| Compound | Symmetry | Case | Theory | Result |
|---|---|---|---|---|
| zinc-blende GaN | F-43m | -1.5% uniaxial strain along [111] | PET-OMat-S (machine-learned potential) | energy relative to the unstrained structure 3.005 meV atom⁻¹; longitudinal stress in uniaxial tension (+) or compression (−) -5.309 GPa |
| O1-nickel dioxide | - | [1-100] axis strained uniaxially by +0.8% | SevenNet-0+D3(BJ) (machine-learned potential) | energy relative to the unstrained structure 0.426 meV atom⁻¹; longitudinal stress in uniaxial tension (+) or compression (−) 1.815 GPa |
| PtIr2Cu3 | P-6m2 | +2.25% biaxial strain in the (0001) plane, other dimensions held | MACE-MPA-0 (machine-learned potential) | energy relative to the unstrained structure 22.25 meV atom⁻¹; half-trace of the in-plane stress tensor (compression negative) 10.87 GPa |
| AsTe2 | C2/m | [001]–[010] shear strain: +3% | PET-OMat-S (machine-learned potential) | energy relative to the unstrained structure 0.392 meV atom⁻¹; shearing stress 0.145 GPa |
| GeSi5 | I-4m2 | [110] axis strained uniaxially by -2% | DFT-r2SCAN | energy relative to the unstrained structure 3.349 meV atom⁻¹; longitudinal stress in uniaxial tension (+) or compression (−) -2.558 GPa |
| 2H-tungsten diselenide | - | [11-20] axis strained uniaxially by +3% | r2SCAN+D3(BJ) | energy relative to the unstrained structure 10.12 meV atom⁻¹; longitudinal stress in uniaxial tension (+) or compression (−) 5.134 GPa |
| Ag3SbO4 | P-43n | [110] axis strained uniaxially by -2% | HSE12 | energy relative to the unstrained structure 0.613 meV atom⁻¹; longitudinal stress in uniaxial tension (+) or compression (−) -0.597 GPa |
| coloradoite (mercuric telluride) | - | +0.5% (110) biaxial strain | r2SCAN+D3(BJ)+SOC | energy relative to the unstrained structure 0.352 meV atom⁻¹; half-trace of the in-plane stress tensor (compression negative) 0.332 GPa |
| Pd5Sn7 | I4mm | [100] axis strained uniaxially by -1.5% | PET-OMat-S (machine-learned potential) | energy relative to the unstrained structure 1.275 meV atom⁻¹; longitudinal stress in uniaxial tension (+) or compression (−) -1.299 GPa |
| r-boron nitride | R3m | [11-20] axis strained uniaxially by -2% | rev-vdW-DF2 | energy relative to the unstrained structure 9.761 meV atom⁻¹; longitudinal stress in uniaxial tension (+) or compression (−) -17.68 GPa |
| Os3As2 | P-3m1 | [0001]–[11-20] shear strain: +1.5% | PET-OMat-S (machine-learned potential) | energy relative to the unstrained structure 0.755 meV atom⁻¹; shearing stress 1.020 GPa |
| ordered In0.5Al0.5P0.5Sb0.5 | R3m | -2.4% (0001) biaxial strain | PET-MAD-S 1.6 (machine-learned potential) | energy relative to the unstrained structure 10.45 meV atom⁻¹; half-trace of the in-plane stress tensor (compression negative) -2.633 GPa |